According to r²SCAN, molybdenum cobalt silicide (MoCoSi) (Pnma) has a C44 of 149 GPa, a C55 of 133 GPa and a C66 of 157 GPa.